Calculated properties

With r2SCAN meta-GGA, we obtain for Pd3YS4 (Pm-3n) a plasma energy of 2.5 eV, a root mean square Fermi speed of 0.28 ×10⁶ m/s, a coupling weighted logarithmic mean phonon energy of 13 meV, a coupling weighted root mean square phonon energy of 20 meV, a lambda times mean square phonon energy of 240 meV² and a phonon energy below which half of lambda lies of 11 meV. With r2SCAN meta-GGA, we obtain for TiPt5Ga (P4/mmm) a plasma energy of 4.1 eV, a root mean square Fermi speed of 0.53 ×10⁶ m/s, a states of both spins at Fermi level of 0.36 per eV per atom, an electron phonon coupling lambda of 0.20, a transport electron phonon coupling of 0.20 and a phonon energy below which half of the transport coupling lies of 12 meV. With PBEsol with spin–orbit coupling, we obtain for Mo3Nb2Ta (P4/mmm) a plasma energy of 7.9 eV, a root mean square Fermi speed of 0.84 ×10⁶ m/s, a coupling weighted logarithmic mean phonon energy of 21 meV, a coupling weighted root mean square phonon energy of 23 meV, a lambda times mean square phonon energy of 140 meV² and a phonon energy below which half of lambda lies of 23 meV. Calculations on In8Mg4Ba (I4/mmm) with r2SCAN meta-GGA yield a plasma energy (a) of 5.8 eV and a plasma energy (c) of 6.0 eV. Calculations on SnPdY (P-62m) with r2SCAN meta-GGA yield a plasma energy of 3.0 eV, a root mean square Fermi speed of 0.47 ×10⁶ m/s, a coupling weighted logarithmic mean phonon energy of 12 meV, a coupling weighted root mean square phonon energy of 14 meV, a lambda times mean square phonon energy of 39 meV² and a phonon energy below which half of lambda lies of 12 meV. Calculations on ScAg2 (I4/mmm) with r2SCAN meta-GGA yield a plasma energy of 4.4 eV, a root mean square Fermi speed of 0.62 ×10⁶ m/s, a coupling weighted logarithmic mean phonon energy of 14 meV, a coupling weighted root mean square phonon energy of 19 meV, a lambda times mean square phonon energy of 51 meV² and a phonon energy below which half of lambda lies of 14 meV. Calculations on Rh2Sb (Pnma) with r2SCAN meta-GGA yield a plasma energy (a) of 2.2 eV, a plasma energy (b) of 2.5 eV and a plasma energy (c) of 2.7 eV. Calculations on Zn2Pt2La (I4/mmm) with r2SCAN meta-GGA yield a plasma energy of 5.2 eV, a root mean square Fermi speed of 0.70 ×10⁶ m/s, a states of both spins at Fermi level of 0.41 per eV per atom, an electron phonon coupling lambda of 0.49, a transport electron phonon coupling of 0.47 and a phonon energy below which half of the transport coupling lies of 7.0 meV.